First-principles data

According to PET-OMat-S (machine-learned potential), cubic TiTaMoIr (space group F4̄3m) has a longitudinal wave speed cL in a polycrystal of 5.219 km/s, a transverse elastic wave velocity in the polycrystal of 2.813 km/s and a θD from elastic constants of 371.9 K.
According to PET-OMAD-S (machine-learned potential), tetragonal MgCu₂SiS₄ (space group I4̄2m) has a formation energy of -0.75 eV atom⁻¹.
According to r2SCAN+D4, orthorhombic Ag₃PS₄ (space group Pmn2₁) (+1% biaxial strain in the (100) plane, other dimensions held) has a strain energy of 1.548 meV atom⁻¹ and an average in-plane stress (tensile positive) of 1.145 GPa.
At the rev-vdW-DF2 level, trigonal SnPtS₄ (space group P3̄m1) (at 0.5 GPa) shows a cell volume per atom of 20.4 Å³ per atom.